When the reaction Ti(CH3)Cl3* + Si* → Ti(CH3)Cl2* + SiCl* on Si/Ti-terminated C54-TiSi2(131) (axes a < b < c) is calculated with optB88-vdW//rev-vdW-DF2 (remark: the same calculation in rev-vdW-DF2 missed its lab check; the barrier may be too low, as DFT didn't follow the whole path), the activation barrier with respect to the separately adsorbed reactants is 0.93 eV.
We ran ωB97M-V/SMD//B3LYP-D4 on the H2O2-induced oxidation in water of the Ga–P linkage in a Ga(OH)2(H2O)–PH2 cluster representing GaP (stepwise oxidation mechanism, 4 additional explicit waters, etchant concentration 1 mol/L) (remark: this method missed its lab check; includes the metal's uptake of water; the metal may hold too few waters) and found that its electronic energy of the pre-reaction complex with respect to the separated reactants is -74.6 kJ/mol, its TS1 electronic energy relative to infinitely separated reactants (Ga-O bond forming, 2 H transfers) is -11.1 kJ/mol, its electronic energy ΔE of intermediate 1 (bond unbroken, new ligand other than H₂O on the metal centre) with respect to the free reactants is -61.3 kJ/mol, its electronic energy of TS2 (2 H transfers) relative to the separated reactants is 13.6 kJ/mol, its relative electronic energy of intermediate 2 with the bond uncleaved and a new ligand other than water at the metal center (separated reactants = 0) is -45.6 kJ/mol and its E_elec(PC) rel. to isolated reactants is -413.0 kJ/mol.
When the Al(Si)–V(O) pair in zircon-type hafnium orthosilicate (charge 0, spin 1/2, about Cs symmetry, nucleus: Al with 3 O at 1.72 Å, part of the defect and with the most spin) is calculated with DFT-HSE06, the ²⁷Al nuclear quadrupole coupling constant (NQCC) is 13.4 MHz, the quadrupole asymmetry parameter is 0.86, the site spin magnetisation (Voronoi-cell integration) is 0.413 electrons, the integrated s spin density inside the atomic PAW sphere is 0.036 electrons, the net p-electron spin within the atom's projector augmented-wave sphere is 0.063 electrons and the d-orbital spin population in the atom's PAW sphere is 0.014 electrons.
When Cl diffusion along the Σ5 (210)[001] symmetric tilt grain boundary in bcc Mo is calculated with DFT-r2SCAN (remark: this method missed its lab check; may depend on the cell's width), the energy change on segregation from the lowest-energy site in bulk Mo (negative if energetically favourable) is -2.73 eV.
When adsorbed CH2OH on chd-precovered (1.2 nm⁻²) Ru(10-15) (1.69 nm² cell, chd: 1,3-cyclohexadiene) is calculated with r2SCAN+rVV10//rev-vdW-DF2 (remark: the same calculation in rev-vdW-DF2 missed its lab check on clean surfaces; the clean surface's cell may differ in width), the change in adsorbate binding energy from the clean surface (positive = weakened, negative = strengthened) is 0.40 eV.
When the Cl(O)–Ge(Al) pair in sapphire (aluminum oxide) (charge -1, spin 1/2, about C1 symmetry, nucleus: O with 4 Al at 1.86 to 1.99 Å, 2.81 Å from the atom with the most spin) is calculated with DFT-HSE06, the principal component of A(¹⁷O) with the smallest absolute value is -50.0 MHz, the ¹⁷O principal hyperfine coupling constant (middle by magnitude) is -50.0 MHz, the ¹⁷O HFC principal value Aii (greatest in magnitude) is -66.1 MHz and the core contribution to the ¹⁷O Fermi contact term is 3.35 MHz.
We ran PBE0-D3(BJ)/SMD//B3LYP-D4 on the breaking of the Mo-O bond in a cluster model of MoO3, MoO2(OH)-OMoO2OH, on reaction with F⁻ in the aqueous phase (1 M etchant, no further explicit water, pathway beginning with the metal binding the incoming group) (remark: this method missed its lab check; the vibrations don't confirm a saddle; includes the metal's uptake of water; the metal may hold too few waters; with so few waters the separated reactants lie too high, so the etchant seems too reactive; forms with a further bridge, which can be much lower, were left out) and found that its ΔG‡(TS2) with respect to the separated reactants for Mo–O bond scission at 25 °C is -82.3 kJ/mol.
We ran rev-vdW-DF2 on the Ir(100)-mediated conversion of Ir(cyclo[C(CH2)CHCHCHCH])(1,3-CHD)* to Ir(1,3-CHD)* and cyclo[C(CH2)CHCHCHCH]* (chd: 1,3-cyclohexadiene) (remark: this method missed its lab check; an adsorbate's ring lies on the surface, and has nearly left its metal; the barrier may be far too high, as the path may not begin at the reactant's lowest pose) and found that its Ea from the adsorbed reactant is 1.23 eV.
We ran DFT-HSE06 on an O vacancy with added NH near the interface of Al2O3 on GaN(0001) (interface 1, GaN (0001) (Ga face)/amorphous Al2O3, d = 0.8 Å into the Al2O3) (remark: one site in one model) and found that its net spin magnetic moment in charge state 0 is 0.00 Bohr magnetons.
We ran r2SCAN+rVV10 on the band of the N-C stretch of CH2 bonded to C and N (mixed with the rock of CH3 bonded to N; the higher in wavenumber of 2 such; one mode per cell) at the reacting site after the step Ge-H* + Hf(NEtMe)4 → Ge-Hf(NEtMe)3* + HNEtMe on Ge(100)-(2×1), with one H on each dimer atom (1.3 nm² cell) (remark: the product may have lower forms) and found that its mean internuclear distance r of the bonds taking part in the stretch is 1.447 Å, its longitudinal interatomic force constant (Cartesian IFC) of the bond is 19.8 eV/Å² and its participation of the named motion in the band is 34 %.
When the reaction Si2Cl6* → SiCl2SiCl3* + Cl* on Si-terminated NiSi2(111) precovered with 15.6 Ni per nm² (1.15 nm² cell) is calculated with r2SCAN+rVV10//rev-vdW-DF2 (remark: the same calculation in rev-vdW-DF2 missed its lab check on clean surfaces' barriers; the saddle is mainly another motion than the bond's breaking), the Ea from the adsorbed reactant is 0.11 eV and the transition-state level on the energy profile, with the gas-phase reactant as zero is -1.19 eV.
When a surface N atom (bonded to 3 Si, and to Ta of the adsorbate; level with the adsorbate-free surface's top heavy atom) beside intact adsorbed Ta(NtBu)(NEt2)3 on β-Si3N4 (0001) surface without adsorbates (surface concentration Γ = 0.67 nm⁻²) is calculated with r2SCAN ΔSCF on r2SCAN+rVV10 geometries (remark: its lab check passed, but had no case like this; the surface is metastable, as it has a lower form), the N 1s binding energy (referenced to the vacuum level of the adsorbate-free surface, calibrated to one measured line) is 403.35 eV, the ΔBE(N 1s) vs. the substrate peak is 0.72 eV, the initial-state term of ΔEB(N 1s) relative to the substrate line is 1.00 eV and the N 1s final-state shift vs. the substrate line is -0.28 eV.
We ran DFT-PBEsol on the band of the antisymmetric Si-N stretch of N bonded to two C and Si (mixed with the symmetric N-C stretch of CH3 bonded to N; one mode per cell) at the reacting site after the step O-SiMe3* + SiH(NMe2)3 → O-SiH(NMe2)2* + SiMe3(NMe2) (earlier: SiMe3(NMe2) binds at O-H and loses NMe2 as HNMe2) on α-cristobalite SiO2(101) with 4.9 single silanols per nm² (1.6 nm² cell) (remark: not checked against measurements; the product may have lower forms; less sure, as it couples to atoms that were held; rough, from few k-points) and found that its infrared intensity per cell, sum of the two in-plane polarizations is 56 km/mol.
When an O atom (neighbours Zn at 2.01 Å (which has 4 O), In at 2.19 Å (6 O), In at 2.21 Å (6 O), In at 2.23 Å (6 O)) in amorphous phase of In-Ga-Zn-O with 2:1:3 cation stoichiometry (defect-free, melt-quenched sample 1, broadened by 1 eV, energy scale aligned to the experimental peak of ZnO) is calculated with r2SCAN with a full core hole (remark: such values missed their lab check; a learned potential made the glass), the X-ray absorption onset E_onset at the O K edge (0.25 Mb criterion) is 531.82 eV, the centroid energy of the O K-edge absorption spectrum between 528 and 548 eV is 538.09 eV, the O K-edge NEXAFS peak position (1st of 3) is 533.2 eV, the position of the 2nd of 3 oxygen K-edge absorption peaks is 535.5 eV and the E_peak (O K-edge absorption, peak 3 of 3) is 538.8 eV.
We ran RPBE//r2SCAN+rVV10 on the reaction Ga* + 3 F* + 2 PMe3(g) → Ga vacancy + GaF3(PMe3)2(g) at a top Ga atom (originally bonded to 5 F) on amorphous form of GaF3 (surface area of 1.39 nm² per cell) (remark: not checked against measurements; one site of one small amorphous model) and found that its total reaction energy per atom removed is -0.05 eV.
We ran DFT-r2SCAN on an In atom (bonded to 6 O at 2.01 to 2.48 Å) in amorphous-phase In2O3 (sample 7, generated by quenching, no defect introduced) (remark: such values missed their lab check, which had only other elements; a learned potential made the glass) and found that its C_Q(¹¹⁵In) is -191 MHz and its η (EFG) is 0.56.
When gaseous SF3Br (name: bromotrifluorosulfur) is calculated with G0W0@ωB97X-D3(BJ)//ωB97X-D3(BJ), the binding energy of occupied level 1, counted from the highest, with levels of like energy grouped is 11.8 eV, the binding energy of occupied level 2, counted from the highest, with levels of like energy grouped is 11.9 eV, the binding energy of occupied level 3, counted from the highest, with levels of like energy grouped is 12.5 eV, the binding energy of occupied level 4, counted from the highest, with levels of like energy grouped is 14.2 eV, the binding energy of occupied level 5, counted from the highest, with levels of like energy grouped is 14.8 eV and the binding energy of occupied level 6, counted from the highest, with levels of like energy grouped is 15.5 eV.
When a Si atom (bonded to 3 C at 1.87 to 1.90 Å; 3.2 Å from the defect's centre; 0.8 Å into the 4H-SiC from the interface at the Si face (0001) of 4H-SiC) at an O vacancy with added H (charge 0; spin moment 1 μB; 1.6 Å into the amorphous SiO2 from the interface at the Si face (0001) of 4H-SiC) in a stack of 4H-SiC with a nitrided SiO2 dielectric on its polar faces is calculated with HSE06 ΔSCF (remark: atoms' shifts narrowly missed their lab check; one small model of the interface; the mean of any spin-split line; a lower structure may be missing; the frozen core made Si's shifts 12% too large in test molecules), the Si 2p binding energy minus its average over interior sites of the 4H-SiC without the defect is -0.31 eV.
When a PKA on the Si sublattice of disilicon dinitride oxide (sinoite, axes c < b < a, struck atom with 3 N and 1 O bonds, 200-atom supercell at 0 K, kick tilted about 3° from [-100], 15° from aiming at a bonded neighbour, straight-line impact parameter 0.2 Å relative to the Si atom 3.1 Å ahead, single MD run after a 27.1 eV kick) is calculated with r2SCAN molecular dynamics, the distance between the recoiling atom and its original site 3.3 fs into the recoil is 0.43 Å, the distance between the recoiling atom and its original site 4.98 fs into the recoil is 0.60 Å, the distance between the recoiling atom and its original site 7.77 fs into the recoil is 0.77 Å, the distance between the recoiling atom and its original site 11.31 fs into the recoil is 0.89 Å, the distance between the recoiling atom and its original site 16.22 fs into the recoil is 0.99 Å and the distance between the recoiling atom and its original site 24.4 fs into the recoil is 1.10 Å.
When an In atom (neighbours O at 2.11, 2.16, 2.19 and 2.24 Å; H at 1.78 Å; nearest metal In at 3.17 Å; 1.78 Å from the defect) at an O vacancy holding two H (charge +2; as one H on metal and a hydroxyl; the missing O was bonded to 3 In; nearest metals In at 2.0 Å, In at 2.3 Å, In at 2.7 Å, Zn at 2.8 Å and In at 3.5 Å) in amorphous oxide of In and Zn in the atomic ratio 5:1 is calculated with r2SCAN ΔSCF (remark: not checked against measurements; a learned potential made the glass; without the cell's charged background, about 0.2 eV higher per unit of positive charge), the In 3d BE shift vs. mean In BE of the defect-free film is 0.34 eV.
We ran DFT-HSE06 on the Al(C)–Al(C) pair in cubic diamond (carbon) (charge +1, spin 1/2, about Cs symmetry, nucleus: Al with 9 C at 1.78 to 2.13 Å and 1 Al at 2.19 Å, part of the defect, 3.56 Å from the atom with the most spin) and found that its ²⁷Al nuclear quadrupole coupling constant (NQCC) is 9.56 MHz, its quadrupole asymmetry parameter is 0.30, its site spin magnetisation (Voronoi-cell integration) is 0.004 electrons, its integrated s spin density inside the atomic PAW sphere is -0.001 electrons, its net p-electron spin within the atom's projector augmented-wave sphere is 0.003 electrons and its d-orbital spin population in the atom's PAW sphere is 0.003 electrons.
When an unsupported (01-11)-oriented slab of 6 cation layers from the P-3m1 hexagonal polymorph of La2O3 (hkl for a 3.9 × 3.9 × 6.1 Å cell, 2×1 in-plane cell, +3 HF per face per 55 Å²) is calculated with r2SCAN+rVV10 (remark: not checked against measurements; sensitive to the arrangement of H), the absolute vacuum-level difference between the two surfaces is 0.01 eV and the ionisation potential shift relative to the clean slab (measured from the bulk valence band maximum, averaged over the two faces) is 0.48 eV.
When the Mo(Ti) defect in tetragonal STO (charge -1, spin 3/2, about C4h symmetry) is calculated with r2SCAN on HSE06 geometries (remark: some of the distortion may be the host's own), the total net spin on molybdenum atoms is 1.65 electrons, the total net spin on oxygen atoms is 0.34 electrons, the total net spin on strontium atoms is 0.04 electrons and the total net spin on titanium atoms is 0.96 electrons.
When the reaction S-S + CH3OH → S-OCH3 + H-S of one molecule with one S-S bond in vitreous GeS2 (single S–S bond (2.06 Å) chosen for a low TS energy, attacked S with 1 S and 1 Ge neighbours, leaving S with 1 S and 1 Ge neighbours at an angle of 93° to the bond) is calculated with PBE0-D3(BJ) on r2SCAN+rVV10 geometries (remark: not checked against measurements; a learned potential made the glass), the energy of the molecular precursor state relative to the gas-phase molecule plus the empty glass is -0.19 eV.